Computed values

Crystal, Symmetry, System, Method, Remark, Result
(11-20) Ga2VNb3C2 surface, P3m1, film thickness 4.6 Å, r²SCAN, -, electronic DOS in a window of about ±0.2 eV centered on the Fermi energy 0.495 states/eV per atom
ordered Zr0.75Ti0.25N, I4/mmm, -, TASK, -, electronic DOS in a window of about ±0.4 eV centered on the Fermi energy 0.368 states/eV per atom
gadolinium orthoniobate (GdNbO4), I41/amd, -, HSE, -, magnetization M 1.17 μ_B/atom
ScAgP2O7, C2, "Si substituting for P, 1 in 6", r²SCAN, -, calculated widest gap in the density of states around E_F 3.670 eV; calculated HOMO-LUMO gap 0.000 eV
Hf3Te2, I4/mmm, "Co substituting for Hf (10-fold site), 1 in 15", r²SCAN, -, electronic DOS in a window of about ±0.4 eV centered on the Fermi energy 0.438 states/eV per atom; spin polarization P close to the Fermi level 3.18 %; net spin magnetic moment per cell 2.26 Bohr magnetons; largest local magnetic moment (spin contribution) 1.934 Bohr magnetons
Cu8AgPt3, C2/m, -, PET-OMat-S (machine-learned potential), -, formation energy per atom -0.10 eV per atom
PdRh2Mg6, P-3m1, -, GGA-PBEsol, -, bulk modulus B_0 82 GPa
Al7Ag2Y3, C2/m, "aluminum-site gallium (GaAl) (6-fold site), site fraction 1/21", r²SCAN, -, lattice constant a 9.578 Å; b lattice parameter 5.528 Å; unit-cell parameter c 9.317 Å; mean distance between the dopant and its 6 nearest neighbours 2.732 Å; atomic volume change ΔΩ/Ω_0 -0.206 %
(11-20) La3GeS2 surface, P-3m1, film thickness 8.5 Å, r²SCAN, -, E_surf 1.10 J m-2
MoInO4, C2/c, -, SCAN+rVV10, doubtful: it includes the strain energy of another functional's geometry, formation energy per atom -1.99 eV per atom
Sr5S4Se, C2/m, "P substituting for S (site 2 of 2), 1 in 12", r²SCAN, -, net spin magnetic moment per cell 1 Bohr magnetons
demicheleite-(I) (bismuth thioiodide), -, "neutral sulfur interstitial (S_i), 24 atoms per supercell", r²SCAN+D3(BJ), -, maximum atomic displacement in the host lattice 0.718 Å